First-principles data

* Au2Pd5Fe (I4/mmm, #139): hybrid DFT (HSE06) theoretical band gap 0.0 eV
* ordered Hf0.5Zr1.5Au (P4mm, #99): DFT (r2SCAN) interband ε2 at 3 eV 15, interband ε2 at 5 eV 8.5
* Al11IrSr (C2/m, #12): DFT (r2SCAN) real part of the dielectric function at 633 nm -17, dielectric loss factor ε″ at 633 nm wavelength 31
* Ga3Cu2Ca2 (C2/m, #12): DFT (r2SCAN) interband ε2 at 0.5 eV 75, interband ε2 at 0.75 eV 45, interband ε2 at 1 eV 27, interband ε2 at 1.25 eV 20, interband ε2 at 1.5 eV 21, interband ε2 at 2 eV 21